Computed values

| compound | space group | system | theory | remark | avg. transverse strain ε_T [%] |
|---|---|---|---|---|---|
| ZrNb5CN5 | P4mm | +0.8% uniaxial strain along [001] | PBEsol | - | -0.152 |
| Sn2GePb | P3m1 | -2% axial strain in the [0001] direction | PBEsol | - | 0.573 |
| 2H delafossite copper aluminum oxide | - | -1.5% axial strain in the [0001] direction | PBEsol | doubtful | 0.429 |
| Al2InScO6 | P-3m1 | -2% axial strain in the [11-20] direction | PBEsol | - | 0.640 |
| cesium nickel chloride (CsNiCl3) | P63/mmc | +1.2% axial strain in the [0001] direction | r2SCAN | - | -0.209 |
| Cd2SSe | P3m1 | +1.5% axial strain in the [11-20] direction | PBEsol | - | -0.551 |
| w-indium nitride | - | -1.5% axial strain in the [0001] direction | PBEsol | - | 0.432 |
| SnRh2Ir | I4/mmm | +1.2% axial strain in the [001] direction | r2SCAN | - | -0.402 |
| BiZnF6 | R-3 | -2.4% axial strain in the [0001] direction | PBEsol | - | 1.661 |
| AlTaHfC | P-3m1 | -1.2% axial strain in the [0001] direction | PBE | - | 0.295 |
| GaInP2 | P3m1 | -1.6% axial strain in the [0001] direction | LDA | - | 0.366 |
| Si2VMo2N5 | R3m | +1.5% axial strain in the [0001] direction | PBEsol | - | -0.236 |
| Ni8GeSi7 | Pm | +1.5% axial strain in the [100] direction | PBE | - | -0.562 |
| PbSn2Se3 | P-3m1 | -4.5% uniaxial strain along [0001] | PBEsol | - | 1.664 |
| α-quartz SiO2 | P3221 | +1% uniaxial strain along [0001] | PBE | - | -0.152 |
| Ge3Si | P-6m2 | -1.5% axial strain in the [0001] direction | r2SCAN | - | 0.199 |
| CrNb4TaN6 | P3m1 | +1.6% axial strain in the [11-20] direction | r2SCAN | - | -0.328 |
| NbHfO4 | P-4m2 | +1% axial strain in the [001] direction | PBEsol | - | -0.095 |
| α-gallium oxide | - | -1% axial strain in the [0001] direction | r2SCAN | - | 0.232 |
| NbCrN2 | P4/mmm | +0.8% axial strain in the [001] direction | PBEsol | - | -0.112 |
| ZrHf2BC2 | P3m1 | -1% axial strain in the [0001] direction | PBE | - | 0.247 |
| Cr3Fe3Ni2C2 | P-4m2 | -0.8% uniaxial strain along [110] | PBEsol | doubtful | 0.238 |
| AlCu2Co2 | Imm2 | -1.5% axial strain in the [100] direction | PBEsol | doubtful | 0.518 |
| In3ScO6 | P-3m1 | +0.8% axial strain in the [11-20] direction | PBE | - | -0.314 |